| Crystal | Method | Remark | Result |
|---|---|---|---|
| Fm-3m Al(100) on R-3m B6O(10-11) | r2SCAN+rVV10 | this method failed a lab check: work of separation | interface separation energy 3.12 J/m2 |
| ThS2(100)/SnF3(100) stack | r2SCAN+rVV10 | - | interface separation energy 0.885 J/m2; shortest interatomic distance across the interface 2.24 angstrom; interface dipole Δ 0.818 eV |